Simulation summary

Task: estimate the r2SCAN+rVV10 shifted to the HSE06 gap result for orthorhombic RbSTl in Pnma.
Answer: na(589 nm) 2.49, refractive index along the b axis at 589 nm 2.53 and real part of the refractive index for E ∥ c at 589 nm 2.52

Q: What does r2SCAN+rVV10 shifted to the HSE06 gap give for monoclinic Cl₆In₂LaLi in C2/m?
A: The refractive index along the b axis at 589 nm is 2.02, the index of refraction at 11° to the a-axis for a wavelength of 589 nm is 2.02 and the refractive index at 589 nm at 46° to the c axis is 2.05.

Task: estimate the r2SCAN result for tetragonal As₄Ir₃RhSr₂ in P4̄m2.
Answer: Rh spin moment magnitude (with SOC) 0.20 Bohr magnetons and total ms (with SOC) 0.34 μB per formula unit

Q: What does r2SCAN give for hexagonal CaMg₁₄Ti in P6̄m2?
A: The magnetization M is 0.00 μ_B/atom.

Q: What does r2SCAN give for triclinic CuO₆WZn₂ in P1?
A: The elastic shear modulus is 50.0 GPa, the elastic modulus (E) is 130 GPa, the Poisson ratio is 0.30, the density is 7.15 g/cm3, the bulk modulus is 74.4 GPa and the universal elastic anisotropy index is 3.4.

Q: What does r2SCAN+rVV10 shifted to the HSE06 gap give for triclinic C₂₁H₁₅NS₂ in P1̄?
A: The index of refraction at 589 nm along a principal axis tilted 52° from b is 1.77, the refractive index at 589 nm at 45° to the c axis is 2.08 and the index of refraction at 49° to the a-axis for a wavelength of 589 nm is 2.61.

Task: estimate the r2SCAN result for LaZrRh2 in P4/mmm.
Answer: ε′(633 nm) -2.9 and dielectric loss factor ε″ at 633 nm wavelength 18

Q: What does HSE06 give for tetragonal Br₂GdO₂Y in P4mm?
A: The computed smallest valence-to-conduction band separation at the same k-point is 5.59 eV.

Task: estimate the r2SCAN result for Ca2ZrRh3 in Cmmm.
Answer: average Bader charge of Ca 1.27 e, average Bader charge of Zr 1.62 e and average Bader charge of Rh -1.39 e

Task: estimate the r2SCAN result for tetragonal Al₂Co₂Cu₂HfTi in P4̄m2.
Answer: bulk modulus K 151 GPa

Task: estimate the r2SCAN result for MgZn3(CO3)4 in R-3.
Answer: average electron effective mass 0.80 mₑ

Q: What does r2SCAN give for trigonal F₆GaPdTl in P312?
A: The formation energy is -2.19 eV/atom.

Task: estimate the r2SCAN result for monoclinic S₂Ti₃Zr₂ in C2/m.
Answer: absorptive part of the interband relative permittivity at 3 eV 16 and absorptive part of the interband relative permittivity at 5 eV 8.0

Q: What does r2SCAN+U+rVV10 give for monoclinic Cd₂Cl₉FeRb₃ in C2/m?
A: The average Bader charge of Rb is 0.89 e, the average Bader charge of Cd is 1.24 e, the average Bader charge of Fe is 1.38 e and the average Bader charge of Cl is -0.73 e.

Q: What does r2SCAN+rVV10 give for LaAcTh2Sb4 in P2/m?
A: The L* (CIELAB colour) is 67, the CIELAB a* is -2, the CIELAB b* is -4 and the CIELAB chroma is 5.

Q: What does r2SCAN give for orthorhombic Co₃Ge₄Sc₂ in Cmce?
A: The magnetization M is 0.00 μ_B/atom.